When an adsorbed Al monomer on ML 1T-PtSe₂ is calculated with r²SCAN+rVV10 (remark: may depend on the cell and k-mesh), the minimum adatom–Se distance at the TS of the lowest-barrier hop is 2.66 angstrom, the vertical distance above the clean surface's outermost atom at the saddle of the minimum-barrier hop is 1.90 angstrom, the Bader charge at the transition state for the most favourable hop is 0.82 e and the unsigned Hirshfeld spin moment of the adatom in the transition state for the easiest hop is 0.11 Bohr magnetons.